Computed values

With r2SCAN+U, we obtain for tetragonal sodium cerium fluoride NaCeF₄ (I4₁/amd, No. 141) a net magnetization of 0.2 μ_B/atom.

With r2SCAN+U, we obtain for trigonal lithium thallium manganese chloride LiTl₃Mn₂Cl₉ (P-3m1, No. 164) a net magnetization of 0.6 μ_B/atom.

With r²SCAN, we obtain for monoclinic cerium nickel boride Ce₂Ni₅B₄ (C2/m, No. 12) a net magnetization of 0.0 μ_B/atom.

With r²SCAN, we obtain for Zr2CoPt9 (P4/mmm) a net magnetization of 0.0 μ_B/atom.

With r2SCAN+U, we obtain for monoclinic niobium vanadium oxide NbVO₄ (C2/c, No. 15) a net magnetization of 0.0 μ_B/atom.

With r2SCAN+rVV10, we obtain for trigonal Nb₃Te₂Se₄ (P3m1, No. 156) a net magnetization of 0.0 μ_B/atom.

With r²SCAN, we obtain for orthorhombic yttrium titanium iron carbide YTiFe₁₁C (Imm2, No. 44) a net magnetization of 1.8 μ_B/atom.

With r²SCAN, we obtain for tetragonal intermetallic CoPdPt₂ (P4/mmm, No. 123) a net magnetization of 0.8 μ_B/atom.

Calculations on monoclinic intermetallic La₅Ga (C2/m, No. 12) with r²SCAN yield a net magnetization of 0.0 μ_B/atom.

Calculations on Gd4Zr3O12 (P-1) with r²SCAN yield a net magnetization of 0.0 μ_B/atom.

Calculations on orthorhombic rubidium copper manganese chloride Rb₂CuMnCl₅ (Cmc2₁, No. 36) with r2SCAN+U+rVV10 yield a net magnetization of 0.6 μ_B/atom.

Calculations on monoclinic calcium cobalt zirconium oxide Ca₂CoZrO₆ (P2₁/c, No. 14) with r2SCAN+U yield a net magnetization of 0.0 μ_B/atom.

With r2SCAN+U, we obtain for trigonal lithium strontium cerium chloride LiSrCeCl₆ (P-31c, No. 163) a net magnetization of 0.1 μ_B/atom.

Calculations on cubic iron phosphide FeP₃ (Im-3, No. 204) with r²SCAN yield a net magnetization of 0.2 μ_B/atom.

Calculations on orthorhombic lanthanum neptunium nitride LaNpN₃ (Imma, No. 74) with r²SCAN yield a net magnetization of 0.0 μ_B/atom.

Calculations on tetragonal EuNi₂SiP (I4mm, No. 107) with r²SCAN yield a net magnetization of 0.0 μ_B/atom.